| formula | symmetry | functional | result |
|---|---|---|---|
| orthorhombic Co2NiAg | Pmm2 | DFT-PBEsol | calculated band gap 0.00 eV |
| rhombohedral LuYCu6 | R-3m | DFT-PBEsol | density of states within about 0.2 eV of the Fermi level 0.530 states/eV per atom |